Calculated properties

Formula & Symmetry & Functional & Theoretical band gap Eg [eV] \\
\hline
KHICl & #6 & DFT-HSE06 & 4.99 \\
Ba2Ag2HfSe5 & #12 & DFT-HSE06 & 0.90 \\
Ba4TeSe2S & Imma & DFT-HSE06 & 2.57 \\
C10H14GeN6O4 & #15 & r²SCAN+rVV10 & 3.08 \\